First-principles data

In the lab, unstrained MgSe (zincblende, F-43m) shows a band gap of 4.0 eV. According to MN15, B4 MgSe (-2.25% uniaxial strain along [11-20]) has a computed band gap of 4.7 eV.
According to HSE06+D3, Br₃FH₂Sc₂ (P3m1, no. 156) has a computed band gap of 4.0 eV.
According to HSE06, Ge₃Se₃SnTe (Amm2, no. 38) (-1% biaxial strain in the (100) plane) has a computed band gap of 0.4 eV.
At the PBEsol level, CdGaBiTe (R3m) shows a computed band gap of 0.0 eV.
At the r²SCAN0 level, C6H6Br2As2O (P-1) shows a computed band gap of 1.6 eV.
When unstrained AlTa2 (P42/mnm) is measured, the band gap is 0 eV (metallic, no gap). At the r²SCAN level, sigma-AlTa₂ (P4₂/mnm, no. 136) (+2.4% biaxial strain in the (001) plane) shows a computed band gap of 0.0 eV.
At the rVV10 level, C10H6Cl6N2O2 (P-1) shows a computed band gap of 2.6 eV.
According to HSEsol, IrNb₇ (R-3m, no. 166) has a computed band gap of 0.0 eV.
At the HSE12s+SOC level, C₁₈H₄Cl₄As₄S₄ (P-1, no. 2) (+3% uniaxial strain along [001]) shows a computed band gap of 1.3 eV.
According to HSE06, Pb₂S₄SeZn₃ (I-4m2, no. 119) (on the lattice of Zn3Hg2S4Se) has a computed band gap of 0.3 eV.
At the HSE06+D3(BJ) level, BiS₄Ta (C2/m, no. 12) shows a computed band gap of 0.0 eV.
At the HSE06 level, CoCuO3 (C2/m) shows a computed band gap of 0.0 eV.
At the HSE06 level, AlNNb (P4/nmm, no. 129) shows a computed band gap of 0.0 eV.
At the LDA (VWN) level, BaIn₃Mg (I-4m2, no. 119) (+1.5% uniaxial strain along [100]) shows a computed band gap of 0.0 eV.
According to DSH, C₂₀H₈S₂ (P2₁/c, no. 14) has a computed band gap of 3.6 eV.
In the lab, BrSbSe (SbSI type, Pnma) shows a band gap of 1.84 eV. At the HSE06+D3(BJ) level, BrSbSe (P3m1, no. 156) (P3m1 order with 25% unlike pairs) shows a computed band gap of 0.0 eV.
According to HSE06, Cu₆SnSr₂ (C2/m, no. 12) has a computed band gap of 0.0 eV.
At the optPBE-vdW level, C₆H₂₁BN₃P (Cc, no. 9) shows a computed band gap of 4.6 eV.
Measurements on Cd2GeO4 (amorphous) find an optical gap of 3.4 eV. According to r²SCAN+rVV10, Cd2GeO4 (Pbam) has a computed band gap of 1.2 eV.
According to r²SCAN, Sc4PdNi3 (R-3m) (-3% biaxial strain in the (0001) plane, other dimensions held) has a computed band gap of 0.0 eV.
According to HSE06, CdMg₂O₄Sn (Pmm2, no. 25) has a computed band gap of 0.7 eV.
At the HSE06+D3 level, C14H8Fe2N6O4S4 (P-1) shows a computed band gap of 3.0 eV.
At the GW (G0W0@r²SCAN) level, F₈TlV (Amm2, no. 38) shows a computed band gap of 4.1 eV.
At the HSE06 level, O₄PbSr₃ (Pm-3m, no. 221) shows a computed band gap of 2.2 eV.